Calculated properties

With r2SCAN+U, we obtain for Mn2SnF8 [C2/m] a mean Mn Bader volume of 10.1 Å3, a mean Sn Bader volume of 9.2 Å3 and a mean F Bader volume of 13.7 Å3.
With r2SCAN meta-GGA, we obtain for Nb2Mn21B6 [Fm-3m, #225] a mean Nb Bader volume of 14.7 Å3, a mean Mn Bader volume of 11.4 Å3 and a mean B Bader volume of 9.8 Å3.
With r2SCAN meta-GGA, we obtain for Na3Pu2ZrS6 [C2/m, #12] a mean Na Bader volume of 9.3 Å3, a mean Pu Bader volume of 20.7 Å3, a mean Zr Bader volume of 13.4 Å3 and a mean S Bader volume of 31.4 Å3.
With r2SCAN+rVV10, we obtain for Ba2TaS4 [I4/mmm, #139] a mean Ba Bader volume of 26.5 Å3, a mean Ta Bader volume of 12.3 Å3 and a mean S Bader volume of 28.6 Å3.
Calculations on CaPdAu4 [F-43m, #216] with r2SCAN meta-GGA yield a mean Ca Bader volume of 13.1 Å3, a mean Pd Bader volume of 21.6 Å3 and a mean Au Bader volume of 20.3 Å3.
With r2SCAN meta-GGA, we obtain for DyGa6 [P4/nbm] a mean Dy Bader volume of 18.0 Å3 and a mean Ga Bader volume of 18.9 Å3.
Calculations on BiCuP2Se6 [R-3, #148] with r2SCAN+rVV10 yield a mean Bi Bader volume of 24.2 Å3, a mean Cu Bader volume of 16.7 Å3, a mean P Bader volume of 15.2 Å3 and a mean Se Bader volume of 30.1 Å3.
With r2SCAN meta-GGA, we obtain for Dy3Se4 [I-43d] a mean Dy Bader volume of 16.4 Å3 and a mean Se Bader volume of 28.2 Å3.